Calculated properties

crystal	system	method	cell length a [Å]	unit-cell parameter b [Å]	mean NN distance [Å]	thickness t measured between outermost atomic centres [Å]	shortest bond length from Te to its first coordination sphere [Å]	maximum distance from Te to its first-shell neighbors [Å]
ZrVSe2Te2	isolated sheet	PBEsol	3.631	6.231	2.605	3.450	2.738	2.893